Computed values

Calculations on LaSeO3Cl (space group P2_1/m) with HSE06 yield a calculated density of 3.538 g cm⁻³, a mean distance to the closest neighbouring atom of 1.988 Å, a cell length a of 5.711 Å, a unit cell dimension b of 7.345 Å, a c lattice constant of 6.758 Å and a β angle of the conventional unit cell of 93.86 degrees.
Calculations on AgAlIn2 (space group Amm2) with r²SCAN yield a calculated density of 6.907 g cm⁻³, a mean distance to the closest neighbouring atom of 2.716 Å, a cell length a of 4.295 Å, a unit cell dimension b of 4.126 Å, a c lattice constant of 9.889 Å and a mean bond length between the Al site and its 9 nearest neighbours of 2.911 Å.
With r²SCAN, we obtain for LiScRhAs (space group F-43m) a calculated density of 6.476 g cm⁻³, a mean distance to the closest neighbouring atom of 2.674 Å, a cell length a of 6.176 Å and a mean bond length between the As site and its 8 nearest neighbours of 2.674 Å.
Calculations on CaNiSn3 (space group I4mm) with r²SCAN yield a calculated density of 6.367 g cm⁻³, a mean distance to the closest neighbouring atom of 2.670 Å, a cell length a of 4.678 Å, a c lattice constant of 10.84 Å and a mean bond length between the Ca site and its 17 nearest neighbours of 3.577 Å.
With r²SCAN, we obtain for Ag2Ga2SSe3 (space group C2) a calculated density of 5.420 g cm⁻³, a mean distance to the closest neighbouring atom of 2.401 Å, a cell length a of 12.29 Å, a unit cell dimension b of 6.011 Å, a c lattice constant of 5.884 Å and a β angle of the conventional unit cell of 118.4 degrees.
With HSE06, we obtain for Ba2ZrMnO6 (space group Fm-3m) (remark: not the ground state) a calculated density of 6.591 g cm⁻³, a mean distance to the closest neighbouring atom of 2.127 Å, a cell length a of 8.046 Å and a mean bond length between the Ba site and its 12 nearest neighbours of 2.846 Å.
With HSE06, we obtain for ordered GaP0.25As0.25Sb0.5 (space group Pmm2) a calculated density of 5.194 g cm⁻³, a mean distance to the closest neighbouring atom of 2.516 Å, a cell length a of 4.143 Å, a unit cell dimension b of 4.144 Å, a c lattice constant of 11.70 Å and a mean bond length between the Ga site and its 4 nearest neighbours of 2.538 Å.
Calculations on TiMo3Si2 (space group Fmm2) with r²SCAN yield a calculated density of 7.440 g cm⁻³, a mean distance to the closest neighbouring atom of 2.529 Å, a cell length a of 4.958 Å, a unit cell dimension b of 8.452 Å, a c lattice constant of 8.349 Å and an average distance from Ti to its 15 nearest neighbors of 2.924 Å.